Calculated properties

## surface-fluorinated monoclinic HfO$_2$(001) bearing 7.6 bridging fluorine atoms per square nanometer, surface Hf atom (bonded to 4 O and 2 F, and to C of the adsorbate; 1.1 Å below the adsorbate-free surface's top heavy atom) beside intact adsorbed CO, coverage 0.95 per nm²
HSE06 ΔSCF on r2SCAN+rVV10 geometries results
remark: its lab check passed, but had no case like this; one of several forms of this termination; the surface is metastable, as it has a lower form; its calibration, in a metal, may not carry over; less sure for a transition metal in a compound
Hf 4f7/2 core ionization energy (relative to the vacuum level of the surface with no adsorbate, calibrated using one experimental peak): 22.75 eV